Computed values

amorphous TiO₂ surface with an OH density of 4.1 nm⁻², reaction [C6H6N]* + TiCl4 → Cl* + [C6H6N]TiCl3 at a full inhibitor layer of aniline (bound by aniline + OH* → C6H6N* + H2O; 2.7 per nm²), cell footprint 1.46 nm² | HSE06-D3(BJ)//r2SCAN+rVV10 (remark: not checked against measurements; a lower path may exist; from a constrained structure, not a true saddle; one patch of a glass that a learned potential made; the products lie above the transition state; the top may be a constrained point on the way into the layer) | TS energy relative to separated reactants: -0.84 eV
bixbyite In2O3 in Ia-3, Ga on In's site next to interstitial O, charge 0, C1 symmetry | HSE06 at r2SCAN's lattice | length of the defect's O-O bond: 1.452 Å
amorphous HfO₂ surface with an OH density of 6.7 nm⁻², reaction C6H9* + H* → BuCCH at a full inhibitor layer of 1-hexyne (bound by BuCCH + OH* → C6H9* + H2O; 5.0 per nm²), cell footprint 1.19 nm² | r2SCAN+rVV10 (remark: this method missed its lab check on layers' densities and losses; one patch of a glass that a learned potential made; the reference surface relaxed to a lower form) | reaction barrier: 0.72 eV | E_rxn, adsorbed final state: 0.04 eV | ΔE_rxn to the separated products: 0.56 eV | byproduct desorption energy, E_des: 0.52 eV
amorphous SiO₂ surface with an OH density of 4.1 nm⁻², reaction O-[C3H9Si]* + Hf(MeCp)2Me2 → O-Hf(MeCp)2Me* + [C3H9Si]Me (Hf(MeCp)2Me2 = dimethylbis(methylcyclopentadienyl)hafnium) at a full inhibitor layer of (dimethylamino)trimethylsilane (bound by SiMe3(NMe2) + H* → SiC3H9* + C2H7N; 2.8 per nm²), less one molecule per cell,, cell footprint 1.45 nm² | ωB97M-V//r2SCAN+rVV10 (remark: not checked against measurements; one patch of a glass that a learned potential made; the slab has a lower form) | energy of the adsorbed products relative to the separated reactants: -1.50 eV | net reaction energy with reactants and products at infinite separation: -0.97 eV
substitutional B at the Sc site 4.9 Å below the Al/Sc-terminated Al₃Sc(111) surface, B does not stay on-site when relaxed | r2SCAN+rVV10 on rescaled rev-vdW-DF2 geometries (remark: the same calculation in rev-vdW-DF2 missed its lab check on pure metals) | formation energy of substitutional B at the Sc site relative to BH₃(g) − 3/2 H₂(g) and Sc(s): 3.12 eV
polar orthorhombic ZrO₂ (space group 29) with cation-site Sc at 18.8% and compensating O vacancies on 4.69% of the O sublattice, stress-free, one Zr₂₆Sc₆O₆₁ SQS, homogeneous ferroelectric reversal along the tetragonal-mediated path | r2SCAN+rVV10 (remark: a more distorted form of the stress-free polar phase is lower) | average displacement of the anions with respect to the cations: 0.422 Å | path-averaged effective charge of an anion: -2.01 e
the reaction cyclo[CCCCHCHCH]* → CCHCHCHCC* on Ru(10-15) | optB88-vdW//rev-vdW-DF2 (remark: not checked against measurements) | ΔE_rxn (species adsorbed separately): -0.97 eV
an 8-layer stack of H-MoTe2 in AbA BcB CaC AbA BcB CaC AbA BcB stacking, sites lettered from the bottom, anions in capitals | rev-vdW-DF2 with spin-orbit coupling (remark: not checked against measurements) | K-point valence band edge referenced to the upper vacuum level: -4.956 eV | fraction of the VBM probability density in layer 1 from the bottom: 0.00 % | fraction of the VBM probability density in layer 2 from the bottom: 0.00 % | fraction of the VBM probability density in layer 3 from the bottom: 0.00 % | fraction of the VBM probability density in layer 4 from the bottom: 0.00 % | fraction of the VBM probability density in layer 5 from the bottom: 0.00 %